DFT results

r2SCAN+rVV10 run on a free-standing (001) film of 6 cation layers cut from monoclinic (P21/c) ZrO2, with 4 H2O taken up on each face per 27 Å² cell (remark: not checked against measurements; some molecules are loosely bound and turn easily; sensitive to the arrangement of H; the k-mesh can miss a band edge) finished: χ (bulk CBM, two-surface average) = 2.69 eV